With r2SCAN meta-GGA, we obtain for monoclinic intermetallic Tb2Ir2Ga(010) surface in C2/c, no. 15 an E_surf of 1.40 J/m^2. With r2SCAN meta-GGA, we obtain for monoclinic Ga7 Mg16 N32 P8 Tl1(110) surface in Cm, no. 8 an E_surf of 1.44 J/m^2. With r2SCAN meta-GGA, we obtain for the (140) surface of La6CoPb2 in Amm2 an E_surf of 0.71 J/m^2. Calculations on cubic ordered Hf0.5Zr0.5Ru(211) surface in Fm-3m, no. 225 with r2SCAN meta-GGA yield an E_surf of 2.58 J/m^2. Calculations on trigonal magnesium bismuth antimonide Mg3BiSb(11-20) surface in P3m1, no. 156 with r²SCAN+rVV10 yield an E_surf of 0.67 J/m^2. Calculations on cubic zirconium ruthenium hydride ZrRuH3(110) surface in Pm-3m, no. 221 with r²SCAN+rVV10 yield an E_surf of 0.25 J/m^2. With r2SCAN meta-GGA, we obtain for the (310) surface of Sr6Ga7O16 in I-43d an E_surf of 0.84 J/m^2. Calculations on orthorhombic osmium zinc boride Os2Zn2B(010) surface in Cmcm, no. 63 with r2SCAN meta-GGA yield an E_surf of 1.23 J/m^2.